With HSE06 on r2SCAN geometries, we obtain for an In atom (bonded to 6 O at 2.06 to 2.36 Å) in am-InGaZnO$_{4}$ (defect-free quenched configuration #8) (remark: such values missed their lab check, which had only other elements; a learned potential made the glass) a C_Q(¹¹⁵In) of -313 MHz.